Simulation summary

monoclinic ZrO2 (space group #14), substitutional Pb impurity at the Zr site, charge +1, spin 1/2, about C1 symmetry, nucleus: Zr with 7 O at 2.08 to 2.23 Å, 2.08 Å from the atom with the most spin / r2SCAN on HSE06 geometries (remark: the isotropic part lacks core polarization; in a test radical the isotropic part was over 25% off the all-electron value) / Zr-91 spin-dipolar hyperfine constant A_dip (A∥ = A_iso + 2A_dip) -0.59 MHz
ordered Hf0.5Zr0.5O2 (space group #7), substitutional Si impurity at the Hf site next to an O vacancy, polar orthorhombic phase, Hf and Zr in alternate (001) planes, charge +1, spin 1/2, on the O site with 2 Hf and 2 Zr at a mean 2.19 Å, about C1 symmetry, nucleus: Zr with 6 O at 2.04 to 2.26 Å, 3.49 Å from the atom with the most spin / PBEsol on HSE06 geometries (remark: hardly checked against measurements for such a metal; this charge is never the stable one; the orbital term is left out, and may be large; the isotropic part lacks core polarization) / Zr-91 spin-dipolar hyperfine constant A_dip (A∥ = A_iso + 2A_dip) -12.9 MHz
zircon-type ZrSiO4, substitutional La impurity at the Zr site, charge 0, spin 1/2, about C1 symmetry, nucleus: Zr with 8 O at 2.05 to 2.31 Å, 2.11 Å from the atom with the most spin / r2SCAN on HSE06 geometries (remark: the defect's images may have set the spin's place; the isotropic part lacks core polarization; in a test radical the isotropic part was over 25% off the all-electron value) / Zr-91 spin-dipolar hyperfine constant A_dip (A∥ = A_iso + 2A_dip) 0.42 MHz